Within r2SCAN+rVV10, Cs3Np3ZrS8 (space group #166) is found to have a net magnetization of 0.30 T.

YCrAl5 (space group #123) was studied in r2SCAN meta-GGA, where its net magnetization equals 0.26 T and its spin polarization of the density of states at the Fermi level equals -26 %.

Within r2SCAN+U+rVV10, Fe(AsF3)2(AsF6)2 (space group #14) is found to have a net magnetization of 0.15 T.

VMnNiIr (space group Pmmm) was studied in r2SCAN meta-GGA, where its net magnetization equals 0.55 T and its spin polarization of the density of states at the Fermi level equals -48 %.

Co3Ni (space group #65) was studied in r2SCAN meta-GGA, where its net magnetization equals 1.70 T and its spin polarization of the density of states at the Fermi level equals -70 %.

Within r2SCAN meta-GGA, Ca2LaZn3 (space group #123) is found to have a net magnetization of 0.016 T and a spin polarization of the density of states at the Fermi level of 7 %.

MnPdAu2 (space group #119) was studied in r2SCAN meta-GGA, where its net magnetization equals 0.82 T and its spin polarization of the density of states at the Fermi level equals -7 %.

Within r2SCAN+U, V3O5F (space group Amm2) is found to have a net magnetization of 0.51 T.

Ti12AuSn3 (space group Pmmm) was studied in r2SCAN meta-GGA, where its net magnetization equals 0.13 T and its spin polarization of the density of states at the Fermi level equals 17 %.

Cr3Ir5 (space group Cmmm) was studied in r2SCAN meta-GGA, where its net magnetization equals 0.069 T and its spin polarization of the density of states at the Fermi level equals 11 %.

Within r2SCAN+U, Fr2KNiF6 (space group I4/mmm) is found to have a net magnetization of 0.063 T.

Mn4O7F (space group #9) was studied in r2SCAN+U, where its net magnetization equals 0.71 T.